Simulation summary

When AuAsSe (P2₁/m) (at 6 GPa) is calculated with mBEEF (remark: doubtful), the electronic density of states near the Fermi level (within about 0.2 eV) is 0.338 states/eV per atom.